Simulation summary

Li2La2Ti3O10 (space group I4/mmm) was studied in PBEsol, where its electron effective mass m* equals 0.58 m0. orthorhombic GeS (space group Pnma) (-1% uniaxial strain along [001]) was studied in rev-vdW-DF2, where its electron effective mass m* equals 0.26 m0. Within LDA, SnCdO₃ (space group No. 12) (+2% biaxial strain in the (010) plane, other dimensions held) (remark: doubtful: the gap is so narrow that the bands may be inverted) is found to have an electron effective mass m* of 0.10 m0. wurtzite AlN was studied in PBE, where its electron effective mass m* equals 0.29 m0.